First-principles data

According to RPBE on rescaled r2SCAN geometries, (0001) cleavage with Co replacing Ru atoms at the fracture plane in Ru (No. 194) (Co coverage 7.9 atoms nm⁻² or 1 per 2 primitive 1×1 cells, no net cell charge, cleavage through a 2.13 Å interlayer gap) (remark: not checked against measurements) has a change in the work of rigid separation from the pure host value, per cobalt atom of -0.28 eV, an ideal cleavage strength (rigid separation, estimated at the opening where the r2SCAN stress peaks) of 32.4 GPa and a peak traction change Δσ$_{max}$/σ$_{max}$,0 relative to the pure crystal (estimated at the r²SCAN peak opening) of -7.3 %.